Crystal & Space group & Functional & Lightness in the CIE L*a*b* color space & a* & CIE 1976 b* coordinate & Metric chroma C*$_{ab}$ \\
\hline
monoclinic La$_{4}$Rh$_{2}$Zn$_{5}$ & #10 & r2SCAN & 80 & 0.00 & 5 & 6 \\